Computed values

crystal & space group & case & method & remark & ΔE$_{sub}$ [eV] \\
\hline
NiBF$_{5}$ & C2/c, #15 & fluorine-site chlorine (ClF) (site 1 of 3), site fraction 1/20 & BEEF-vdW & not the ground state; doubtful: it includes the strain energy of another functional's geometry & 2.0 \\
LiBaSb & P63/mmc & Zn substituting for Li, 1 in 8 & DFT (PBEsol) & - & 1.1 \\
TiTa2AlC2 & P63/mmc & Sn substituting for Al, 1 in 8 & DFT (PBEsol) & - & 0.5 \\
SrI$_{2}$ & Pbca, #61 & iodine-site tellurium (TeI) (3-fold site), site fraction 1/16 & AM05 & - & 2.5 \\
B20 PtAl & P213 & Cr substituting for Pt, 1 in 32 & r2SCAN+rVV10 & doubtful & 1.9 \\
Zn$_{2}$Ga & I4/mmm, #139 & gallium-site indium (InGa), site fraction 1/9 & SevenNet-l3i5 (machine-learned potential) & - & 0.2 \\
ordered Hf$_{1.25}$Zr$_{0.25}$Ti$_{0.5}$N & P1, #1 & nitrogen-site fluorine (FN) (next to 3 Hf, 2 Ti and 1 Zr), site fraction 1/12 & r2SCAN meta-GGA & - & 0.7 \\
MgY2HfO6 & R3 & Se substituting for O (site 1 of 2), 1 in 24 & MACE-MPA-0 (machine-learned potential) & - & 5.3 \\